{"compound": "CoWI5", "space_group": "Ama2", "method": "r2SCAN+U+rVV10", "magnetic moment [μB per atom]": 0.0}
{"compound": "NiFeO(AsO4)", "space_group": "Imma, no. 74", "method": "r2SCAN+U", "magnetic moment [μB per atom]": 0.4}
{"compound": "CsHg4P3", "space_group": "P4/mmm", "method": "r2SCAN+rVV10", "magnetic moment [μB per atom]": 0.0}
{"compound": "Sr2(SO4)F2", "space_group": "C2", "method": "DFT-r2SCAN", "magnetic moment [μB per atom]": 0.0}